Simulation summary

compound  symmetry  system  theory  result
cubic Cr2Rh  Fd-3m  chromium-site vanadium, substitution level 1/16  GGA-PBEsol  density of states within about 0.4 eV of the Fermi level 0.886 states/eV per atom
matlockite-type CaFCl  -  V_Ca (q = 0) center, (001) biaxial strain ε = +1.2%, 24-atom cell, relative to the pure elements  SevenNet-0 (machine-learned potential)  formation energy 9.35 eV